First-principles data

rev-vdW-DF2 gives PhSH adsorbed on bare Co(0001) (coverage 1.19 per nm², intact) (remark: at best metastable, as a reacted form is lower in r2SCAN+rVV10) a length of the shortest adsorbate-to-surface S-Co bond of 2.22 Å.
HSE gives free-standing monolayer WSSe (Janus 2H) (remark: such values missed their lab check) an absolute VBM energy (vacuum level = 0) of -5.82 eV.
rev-vdW-DF2 on r2SCAN+rVV10 geometries gives one HF molecule in Si36F8O68 model of FSG (SiOF) containing 7 atom % F (at one cell's bottleneck, centred 2.65 Å from the nearest atom of the undisturbed glass, closest contact H to O 2.19 Å) (remark: not checked against measurements; the glass is a bond-switching model; the gas only turns or shifts at the saddle) a percolation barrier for permeation through the glass, measured from the free gas of -0.10 eV and a diffusion barrier (highest point on the lowest-barrier path through the glass, relative to the lowest-energy site) of 0.27 eV.
detailed balance with unit sticking on r2SCAN+rVV10//rev-vdW-DF2 predicts that BHCl2 adsorbed on the Rh(111) surface (remark: the same calculation in rev-vdW-DF2 missed its lab check on binding energies; the slab's lower magnetic state isn't used) has a log10(k_des/s⁻¹) at 200 °C of -6.2, a log10(k_des/s⁻¹) at 300 °C of -2.2 and a log10(k_des/s⁻¹) at 400 °C of 0.5.
r²SCAN gives an O atom (bonded to 2 In and 1 Ga; 3.69 Å from the defect) at interstitial H (charge +1; as a hydroxyl; nearest metals Zn at 2.4 Å, Zn at 2.4 Å, In at 2.6 Å, Zn at 2.7 Å and In at 2.9 Å) in a-InGaZnO4 model prepared by cooling at 3 K/ps (remark: not checked against measurements; a learned potential made the glass; without the cell's charged background, about 0.2 eV higher per unit of positive charge; with the core hole its sign may differ) an initial-state chemical shift of the O 1s binding energy from its mean in the defect-free film of -0.94 eV and an initial-state contribution to the O 1s binding energy shift, referenced to the same atom with no defect present of 0.15 eV.
BEEF-vdW on rev-vdW-DF2 geometries predicts that an ordered monolayer of the carboxylic acid C7H6O2 (R-COOH → RCOO* + ½ H2, R = phenyl) on bare Cu(111) (5.21 molecules per nm², 2 per cell) (remark: not checked against measurements) has an average reaction energy per adsorbate (uncoated surface and gas as reference, negative = favourable) of -0.39 eV and a substrate workfunction (WF) before SAM deposition of 4.99 eV.
r2SCAN+rVV10 predicts that one HF molecule in hydrogenated amorphous silicon, with 10% H (modelled as H12Si108) (at one cell's bottleneck, in a ring of 7 Si atoms, centred 1.93 Å from the nearest atom of the undisturbed glass, closest contact H to Si 1.87 Å) (remark: a learned potential made the glass; for the intact gas, which may also react with the glass) has a jump distance of 5.0 Å, a Δr_max of the glass atoms (initial to final state of the jump) of 0.6 Å, a barrier height of that single hop above the higher of its two minima, at coarser numerical settings of 1.14 eV and a ΔE‡ for that one hop from the deeper to the shallower site (coarser settings) of 2.31 eV.
rev-vdW-DF2 gives Rh(CH3CH(CH2)CH3)F3* → RhF3* + CH3CH(CH2)CH3* on the Al/Rh-terminated RhAl(110) surface (remark: this method missed its lab check; an earlier saddle may be higher) an activation energy from the adsorbed reactant of 1.16 eV.
r²SCAN predicts that Cu on Zr's site in HfZrO4 (space group P21) (an ordered alloy) has a Q_Bader(Cu), q = +3 of 1.35 e, a Q_Bader(Cu), q = +2 of 1.43 e, a Q_Bader(Cu), q = +1 of 1.44 e, a Q_Bader(Cu), q = -1 of 1.44 e, a Q_Bader(Cu), q = -2 of 1.24 e and a Q_Bader(Cu), q = -3 of 0.75 e.
transition-state theory on rev-vdW-DF2//r2SCAN+rVV10 predicts that the reaction GeH4(g) → GeH3* + H* (dissociative adsorption; GeH3 goes to the N atom and H to the Ga atom) at two bonded surface atoms (bare Ga and bare N) on clean GaN(10-10) (1.32 nm² cell) (remark: r2SCAN+rVV10 missed its lab check on barriers) has a log₁₀ of the rate of crossing the barrier from the gas, per free site, in s⁻¹, at p = 1 Torr and T = 700 °C of 2.0, a log₁₀ of the rate of crossing the barrier from the gas, per free site, in s⁻¹, at p = 1 Torr and T = 900 °C of 2.1, a log₁₀ of the rate of crossing the barrier from the gas, per free site, in s⁻¹, at p = 1 Torr and T = 1100 °C of 2.3, a log10(k/s⁻¹) from the adsorbed state at 700 °C of 9.4, a log10(k/s⁻¹) from the adsorbed state at 900 °C of 9.8 and a log10(k/s⁻¹) from the adsorbed state at 1100 °C of 10.1.
ωB97X-D3(BJ) gives gaseous RuO(OH)⁻ (singlet, anion of: hydroxooxoruthenium) (remark: a ground state's spin is unsure) a harmonic wave number ν̃ of vibration 1 of 6 in order of increasing energy of 155 cm^-1, a harmonic wave number ν̃ of vibration 2 of 6 in order of increasing energy of 225 cm^-1, a harmonic wave number ν̃ of vibration 3 of 6 in order of increasing energy of 426 cm^-1, a harmonic wave number ν̃ of vibration 4 of 6 in order of increasing energy of 603 cm^-1, a harmonic wave number ν̃ of vibration 5 of 6 in order of increasing energy of 931 cm^-1 and a harmonic wave number ν̃ of vibration 6 of 6 in order of increasing energy of 3974 cm^-1.
PBEsol + Landauer transport predicts that the Σ3 (112) symmetric tilt grain boundary about the [1-10] axis in CsCl-type NiAl, with Cu substituting for Al (4.98 solute atoms per nm²) (remark: the same calculation in r2SCAN missed its lab check on pure metals' clean boundaries; may not be converged) has a RA_doped − RA_clean of 0.119 fΩ m², a resistance-area product of 0.399 fΩ m², a 1 − T̄ (T̄ = mean electron transmission probability) of 29.5 % and an area-normalised Landauer conductance, G/A of 0.7398 ×10¹⁵ S/m².
DD-RSH-CAM predicts that interstitial Li in Si2CN4 (space group Aea2) (remark: a lower state may be missing; the carriers may be the host's own; a further charge may be stable; this method missed its lab check) has an only stable charge state of 1 e.
PBEsol + Boltzmann transport predicts that Co-terminated B20 CoSi(111) with a flat, clean surface (cut with its top layer 0.71 Å above the next (Si) layer, primitive surface cell) (remark: the same calculation in r2SCAN missed its lab check on pure metals; leaves out conduction by topological surface states; a lower electronic state was found but not used) has a diffuse scattering fraction 1 - p (0 for specular scattering) of 0.498, a resistivity size-effect coefficient per surface, Δρ × t, thick-film limit of 99.31 μΩ cm nm, a pre-relaxation diffuseness 1 - p of electron scattering (0 if perfectly specular) of 0.500 and a thickness-normalized surface resistivity contribution, Δρ·t per surface, thick film, hypothetical perfectly diffuse surface of 199.33 μΩ cm nm.
a mean-field microkinetic model on RPBE//rev-vdW-DF2 (worse than guessing on published processes) predicts that thermal ALD of Mo on Mo(110) from MoO2F2, then SiH4 (doses: 10 Pa for 2 s then 100 Pa for 10 s, with 5 s purges) (remark: this model missed its lab check; saturation is unsure, as dense layers rebuild the surface; no growth of Mo, with solid Si favoured; that may be false, as this functional puts deposition too far uphill) has a net Mo loading per cycle at T = 100 °C of 0.00 atoms/nm², a net Mo loading per cycle at T = 200 °C of 0.00 atoms/nm², a net Mo loading per cycle at T = 300 °C of 0.00 atoms/nm² and a net Mo loading per cycle at T = 400 °C of 0.00 atoms/nm².
r2SCAN+rVV10 predicts that the removal of one surface atom as SiCl3(g) on initially clean Si(100)-p(2×2) with buckled dimers after adsorption of 6.8 HCl molecules per nm² (1.18 nm² cell) (remark: not checked against measurements; a rebuilt layer, which a real surface needn't reach; an upper bound) has a ΔE_removal at the most favorable site found, with any ligands drawn from the surface of 3.10 eV.